Computed values

The F_O–Vac_O center in baddeleyite-type HfO2 (in its lowest form at each charge) was studied in DFT-HSE06 (remark: the pair may not be bound; not checked against measurements), where its (+3/+2) triple donor level above the valence band equals 3.49 eV, its pressure dependence of the (+3/+2) level above E_V, d(E_T − E_V)/dP equals -15 meV/GPa and its rate of change with pressure of E_C − E_T for the (+3/+2) level equals 16 meV/GPa.